Task: estimate the DFT-HSE06 result for YAl(BO3)2 (space group R-3, #148).
Answer: magnetization M 0.00 μ_B/atom

Task: estimate the DFT-r2SCAN result for K12BaY13BiS25 (space group P1, #1).
Answer: D_calc 3.37 g cm⁻³, formation energy with respect to competing phases 47 meV atom⁻¹ and cohesive energy (E_coh) 4.84 eV/atom

Q: What does PBE0 give for Al24Ge5TcO48 (space group P2/m, #10) (remark: the magnetic order is undecided)?
A: The largest atomic magnetic moment is 1.70 μ_B and the saturation magnetisation μ_0M_s is 0.05 T.

Task: estimate the r²SCAN+rVV10 result for CaPtBi (space group F-43m, #216).
Answer: rigidity modulus 28.7 GPa and elastic modulus (E) 76.4 GPa

Task: estimate the r²SCAN+rVV10 result for the ordered In0.875Al0.125As(20-23) surface (space group P3m1, #156).
Answer: surface energy 0.79 J/m2

Task: estimate the DFT-r2SCAN result for the (010) surface of AgCd11Zn4Te15F (space group Cm).
Answer: surface energy 0.25 J/m2

Q: What does r²SCAN+rVV10 give for PdSiSe3 (space group Pnnm, #58)?
A: The D_calc is 5.21 g cm⁻³, the formation energy with respect to competing phases is 40 meV atom⁻¹ and the cohesive energy (E_coh) is 3.89 eV/atom.

Task: estimate the PBEsol against the same mixture relaxed again result for Ta3V4Sn3C5 (space group R3m, #160) (compare: mixture).
Answer: PBEsol decomposition energy ΔE_decomp (compound minus competing-phase mixture) 72 meV atom⁻¹